Simulation summary

1. 4H-silicon carbide, Fe replacing Si, 4H polytype, charge +1, spin 3/2, on the hexagonal site of Si, about C3v symmetry, nucleus: C with 3 Si at 1.87 to 1.88 Å and 1 Fe at 1.94 Å, 1.94 Å from the atom with the most spin: r2SCAN on HSE06 geometries (remark: the ground state is unsure; in a test radical the isotropic part was over 25% off the all-electron value) isotropic ¹³C hyperfine coupling a 15.3 MHz, axial ¹³C hyperfine coupling b (A∥ = a + 2b) 6.02 MHz